Calculated properties

formula	case	method	theoretical thin-slab Eg including surface states prior to reaction [eV]	top of the slab's occupied states referenced to vacuum before the step [eV]	E_LUMO of the slab vs. vacuum (before the step) [eV]	theoretical HOMO–LUMO gap of the thin slab at the TS (including surface states) [eV]	theoretical electronic gap of the thin slab model with its surface states following the reaction and release of any volatile product [eV]	E_HOMO − E_vac of the slab after the reaction step with any gaseous product removed [eV]
hydroxylated α-cristobalite SiO2(101) (single silanols, 4.9 OH/nm²)	reaction O-Si(SiCl3)Cl2* + OH → O-Si(SiCl3)Cl(OH)* + Cl (ligand's substitution by a radical; following O-H* + Si2Cl6 → O-Si(SiCl3)Cl2* + HCl; the grafted Si is bonded to one O of the surface; SiCl3 = trichlorosilyl), calculated in a cell of 1.63 square nanometers	HSE06-D3(BJ)//r2SCAN+rVV10	6.80	-8.32	-1.52	3.07	6.81	-8.07